Calculations on monoclinic In4Ga4Sb7As [Pm] with PET-MAD-S 1.6 (machine-learned potential) yield a V/N of 31.2 Å3/atom. Calculations on molybdenum incorporated on the iron sublattice (site 2 of 3) in rhombohedral Fe3Ni4 [R3m] (8.33% Mo doping) with DFT-PBE yield a density of states within about 0.4 eV of the Fermi energy of 1.235 states/eV per atom, a degree of spin polarisation around EF of -44.19 %, a cell spin magnetic moment of 34.34 μB and a maximum local spin moment of 2.535 μB. With DFT (r2SCAN), we obtain for monoclinic TaNbC2 [Pm] a formation energy from the elements of -0.23 eV atom⁻¹. With DFT (LDA), we obtain for cubic Nb (110) [Im-3m] (7.0 Å thick film) a density of states within about 0.2 eV of the Fermi energy of 1.391 states/eV per atom.